When the (311) surface of Ba2LuSbO6 (Fm-3m) is calculated with r2SCAN meta-GGA (remark: may be polar), the surface formation energy is 1.5 J m-2. When the (110) face of monoclinic Ti$_5$Ni$_3$Li$_4$O$_{16}$ (P2/m) is calculated with r2SCAN+U, the surface formation energy is 1.0 J m-2. We ran r2SCAN meta-GGA on the (10-13) surface of Ba5CdAl5 (P-6m2) (remark: perhaps lowered by a distortion) and found that its surface formation energy is 0.6 J m-2. When the (310) surface of CaO (Pm-3m) is calculated with r2SCAN meta-GGA (remark: perhaps lowered by a distortion), the surface formation energy is 0.6 J m-2. In the lab, CaO (Fm-3m) shows a mean surface energy of 1.31 J/m² (heat of solution). When the (100) face of rocksalt HoSe is calculated with r2SCAN meta-GGA, the surface formation energy is 0.5 J m-2. We ran r2SCAN meta-GGA on the (211) face of tetragonal Ga$_2$SbP (I$\bar{4}$2d) and found that its surface formation energy is 0.7 J m-2. When the (111) surface of ZrMo7 (P4/mmm) is calculated with r2SCAN meta-GGA, the surface formation energy is 3.0 J m-2. When the (112) face of tetragonal Ga$_7$CuSr$_2$ (P$\bar{4}$m2) is calculated with r2SCAN meta-GGA, the surface formation energy is 0.8 J m-2. We ran r2SCAN meta-GGA on the (21$\bar{3}$1) face of hexagonal CdMgY (P$\bar{6}$2m) and found that its surface formation energy is 1.1 J m-2. We ran r2SCAN+rVV10 on the (121) face of tetragonal SnGa$_4$Sb$_2$Se (I$\bar{4}$) and found that its surface formation energy is 0.7 J m-2. We ran r2SCAN meta-GGA on the (201) face of monoclinic TcSc$_5$ (C2/m) and found that its surface formation energy is 1.2 J m-2. When the (001) face of monoclinic GeSiSe$_3$ (C2/m) is calculated with r2SCAN+rVV10, the surface formation energy is 0.1 J m-2. When the (0001) face of rhombohedral HgCa$_4$Se$_5$ (R3m) is calculated with r2SCAN meta-GGA (remark: may be polar), the surface formation energy is 0.6 J m-2. We ran r2SCAN meta-GGA on the (211) face of tetragonal GaZr$_2$ (I4/mcm) and found that its surface formation energy is 1.8 J m-2. We ran r2SCAN+rVV10 on the (01$\bar{1}$1) face of trigonal MoIn$_2$O$_6$ (P321) and found that its surface formation energy is 1.2 J m-2. We ran r2SCAN meta-GGA on the (11-20) surface of Ca2Cu3SbO6 (R-3c) and found that its surface formation energy is 0.9 J m-2.